Boltzmann equation in the hybrid HSE06 predicts that Sr₃IrO₆ (space group #14) has a share of the lattice thermal conductivity that is tunnelling between modes at 300 K by the Boltzmann equation in HSE06 of 19.14 % and a mean width of the phonons, as a share of their frequency, in HSE06 at 300 K of 3.8 %.
DFT (r2SCAN) predicts that Ga₂TaNb₃O₁₂ (space group #65) has an electronic permittivity of 7.29, a lowest optical vibration of -105 cm⁻¹, a highest vibration at Γ, with the longitudinal shift of 855 cm⁻¹, a largest principal refractive index of 3.26 and a largest principal Born charge of Nb of 9.00 e.
DFT (r2SCAN) predicts that TlNi₃ScHf₃Te₈ (space group #8) has a density of 6.45 g/cm³, an energy above competing phases of 46 meV/atom and a cohesive energy of 4.43 eV/atom.
r²SCANh predicts that BeW₃O₇ (space group #173) has a calculated band gap of 1.48 eV.
PBEsol, from the optical spectrum gives Li16Cu32GaGe3Si12 (space group Im-3m) (wavelength: 633, thickness: 10) a plasma energy of the free electrons of 5.99 eV.
DFT (r2SCAN) predicts that Y₄GeSi₃O₁₄ (space group #6) has a density of 4.26 g/cm³, an energy above competing phases of 18 meV/atom and a cohesive energy of 6.69 eV/atom.
r²SCAN+rVV10 predicts that Hg₂PoTe (space group #65) has an energy of formation of -0.03 eV per atom.
Experimentally, MgWO4 (P2/c) has a density of 6.89 g/cm³. Experimentally, MgWO4 (wolframite, P2/c) has a band gap of 4.06 eV (direct, optical absorption). r²SCANh gives MgWO4 (space group C2/m) a calculated least direct gap of 4.47 eV, a calculated band gap with spin-orbit coupling of 3.96 eV, a density of 5.98 g/cm³ and an energy above competing phases of 36 meV/atom.
DFT (r2SCAN) gives Hf₁₄Zr₂C₉ (space group #156) a root-mean-square Fermi velocity of 3.01 10⁵ m/s, a plasma frequency along a of 3.19 eV, a plasma frequency along b of 3.19 eV, a plasma frequency along c of 0.70 eV and a ratio of the middle to the lowest plasma frequency of 4.5.
DFT (r2SCAN) predicts that Ti₂WRe₅ (space group #166) has a calculated band gap of 0.00 eV.
HSE06, with r²SCAN's spin-orbit correction predicts that K₂Sn₂O₃ (space group #12) has a calculated band gap in the photodiode of 1.73 eV.
Boltzmann equation in PET-MAD, on a structure that the potential relaxed and DFT didn't gives K2Cu4O3 (space group I-4m2) (temperature: 300, grain: 20) a share of the lattice thermal conductivity that is tunnelling between modes at 300 K by the Boltzmann equation in a learned potential of 32.74 %, a share of the heat-carrying phonons' scattering that is by four-phonon collisions at 300 K by the Boltzmann equation in a learned potential of 10.8 %, a free path beyond which half of the heat is carried at 300 K by the Boltzmann equation in a learned potential of 12.4 nm, a lattice thermal conductivity along a at 300 K by the Boltzmann equation in a learned potential of 0.69 W/(m K), a lattice thermal conductivity along b at 300 K by the Boltzmann equation in a learned potential of 0.69 W/(m K) and a lattice thermal conductivity along c at 300 K by the Boltzmann equation in a learned potential of 1.12 W/(m K).
DFT (r2SCAN) gives Rb₂ZrTe₃ (space group #14) a density of 4.49 g/cm³, an energy above competing phases of -20 meV/atom and a cohesive energy of 3.57 eV/atom.
r²SCAN with the coupling to phonons gives ScPtSi (space group #62) a Sommerfeld coefficient γ in r2SCAN of 3.45 mJ/(mol K²).
r²SCAN+rVV10 predicts that CdGa₂SnP₄ (space group #121) has a bulk modulus of 78 GPa.
DFT (r2SCAN) gives Cr₃ReB₈ (space group #6) an energy of formation of -0.31 eV per atom.